First-principles data

mBEEF gives CuTeBiSe in R3m an average electron effective mass of 0.47 m0.